[DFT (PBEsol)] monoclinic YPtSiGe in No. 12, 2 + 2 superlattice: near-Fermi-level density of states (DOS, window half-width ≈ 0.4 eV) = 0.324 states/eV per atom
[HSE06 hybrid DFT] V2Ru3Ir3 in R-3m, 1 + 1 superlattice: near-Fermi-level density of states (DOS, window half-width ≈ 0.4 eV) = 0.637 states/eV per atom
[HSE06 hybrid DFT] monoclinic Co₈FeAg in No. 10, 1 + 1 superlattice: near-Fermi-level density of states (DOS, window half-width ≈ 0.4 eV) = 0.322 states/eV per atom, spin polarisation in the vicinity of the Fermi level = -41.57 %, maximum local spin moment = 3.238 Bohr magnetons
[DFT (PBEsol)] monoclinic Na₂NbCl₂Br₄ in No. 12: near-Fermi-level density of states (DOS, window half-width ≈ 0.4 eV) = 0.774 states/eV per atom
[DFT (PBEsol)] Zr2TaSb in P4/mmm: near-Fermi-level density of states (DOS, window half-width ≈ 0.4 eV) = 0.650 states/eV per atom
[DFT (PBEsol)] orthorhombic Ir₂Si in No. 62: near-Fermi-level density of states (DOS, window half-width ≈ 0.4 eV) = 0.487 states/eV per atom
[r2SCAN meta-GGA] tetragonal Ca₂Sn₂AsP in No. 99: near-Fermi-level density of states (DOS, window half-width ≈ 0.4 eV) = 0.218 states/eV per atom, G_Hill = 29.48 GPa, Young's modulus E in the Hill approximation = 73.68 GPa, stiffness matrix element C11 = 84.34 GPa, stiffness matrix element C12 = 51.38 GPa, stiffness matrix element C13 = 16.56 GPa
[SOGGA11] orthorhombic WPt₂Co in No. 63: near-Fermi-level density of states (DOS, window half-width ≈ 0.4 eV) = 0.910 states/eV per atom, spin polarisation in the vicinity of the Fermi level = -12.07 %, maximum local spin moment = 0.349 Bohr magnetons
[HISS] rhombohedral MgCdSc₄O₂ in No. 166, 1 + 1 superlattice: near-Fermi-level density of states (DOS, window half-width ≈ 0.4 eV) = 0.426 states/eV per atom
[DFT (PBEsol)] Ag3Sn in I4/mmm: near-Fermi-level density of states (DOS, window half-width ≈ 0.4 eV) = 0.287 states/eV per atom
[r2SCAN+rVV10] hcp niobium in No. 194: near-Fermi-level density of states (DOS, window half-width ≈ 0.4 eV) = 1.285 states/eV per atom
[DFT (PBEsol)] hexagonal AgHgAlGaO₄ in No. 187, 2 + 2 superlattice: near-Fermi-level density of states (DOS, window half-width ≈ 0.4 eV) = 0.300 states/eV per atom
[r2SCAN meta-GGA] monoclinic Mg₂Co₂Ga₃ in No. 12: near-Fermi-level density of states (DOS, window half-width ≈ 0.4 eV) = 0.563 states/eV per atom
[HSE06 hybrid DFT] orthorhombic Sc₄Ag₂MgCu in No. 38, 1 + 1 superlattice: near-Fermi-level density of states (DOS, window half-width ≈ 0.4 eV) = 0.551 states/eV per atom
[DFT (PBEsol)] monoclinic SnGe₄C in No. 8: near-Fermi-level density of states (DOS, window half-width ≈ 0.4 eV) = 0.131 states/eV per atom
[rMS-RPBEl] HfTiRhAu3 in P4mm, 1 + 1 superlattice: near-Fermi-level density of states (DOS, window half-width ≈ 0.4 eV) = 0.546 states/eV per atom
[LAK] α-yttrium: near-Fermi-level density of states (DOS, window half-width ≈ 0.4 eV) = 1.600 states/eV per atom
[rev-vdW-DF2] trigonal ZrTaSeTe₃ in No. 156: near-Fermi-level density of states (DOS, window half-width ≈ 0.4 eV) = 0.466 states/eV per atom
[SCAN] monoclinic FeCoNiPt in No. 6, 2 + 2 superlattice: near-Fermi-level density of states (DOS, window half-width ≈ 0.4 eV) = 0.583 states/eV per atom, spin polarisation in the vicinity of the Fermi level = -46.01 %, maximum local spin moment = 3.222 Bohr magnetons
[HSE06 hybrid DFT] orthorhombic tantalum disilicide in No. 70: near-Fermi-level density of states (DOS, window half-width ≈ 0.4 eV) = 0.200 states/eV per atom
[DFT (PBEsol)] tetragonal MnCuCo₄Sn₂ in No. 123, 2 + 2 superlattice: near-Fermi-level density of states (DOS, window half-width ≈ 0.4 eV) = 0.981 states/eV per atom, spin polarisation in the vicinity of the Fermi level = -18.59 %, maximum local spin moment = 3.020 Bohr magnetons
[AM05] Zr2TeSe in P21/c, 2 + 2 superlattice: near-Fermi-level density of states (DOS, window half-width ≈ 0.4 eV) = 0.464 states/eV per atom
[DFT (PBEsol)] tetragonal LaPtGaN in No. 129: near-Fermi-level density of states (DOS, window half-width ≈ 0.4 eV) = 0.330 states/eV per atom
[DFT (PBEsol)] orthorhombic Ni₂SnSb in No. 38: near-Fermi-level density of states (DOS, window half-width ≈ 0.4 eV) = 0.487 states/eV per atom
[LAK] tetragonal CaPd₂SiP in No. 107: near-Fermi-level density of states (DOS, window half-width ≈ 0.4 eV) = 0.402 states/eV per atom
[DFT (PBEsol)] cubic K₂FeRuO₆ in No. 225, 1 + 1 superlattice (remark: doubtful): near-Fermi-level density of states (DOS, window half-width ≈ 0.4 eV) = 0.491 states/eV per atom, spin polarisation in the vicinity of the Fermi level = 6.03 %, maximum local spin moment = 2.875 Bohr magnetons
[DFT (PBEsol)] HfZrTa2Ge2 in I4mm: near-Fermi-level density of states (DOS, window half-width ≈ 0.4 eV) = 0.486 states/eV per atom
[DFT (PBEsol)] Ni2Pd2Si in Cmm2, 2 + 2 superlattice: near-Fermi-level density of states (DOS, window half-width ≈ 0.4 eV) = 0.801 states/eV per atom
[DFT (PBEsol)] hexagonal SrMg₃Ag₂ in No. 191: near-Fermi-level density of states (DOS, window half-width ≈ 0.4 eV) = 0.524 states/eV per atom
[DFT-LDA] trigonal Sc₃Sb₂Te in No. 164: near-Fermi-level density of states (DOS, window half-width ≈ 0.4 eV) = 0.446 states/eV per atom
[v2-sregTM] Ca2Ni3CuGe2 in P3m1: near-Fermi-level density of states (DOS, window half-width ≈ 0.4 eV) = 0.518 states/eV per atom
[r2SCAN meta-GGA] rhombohedral Y₁₀CP in No. 166, 2 + 2 superlattice: near-Fermi-level density of states (DOS, window half-width ≈ 0.4 eV) = 1.206 states/eV per atom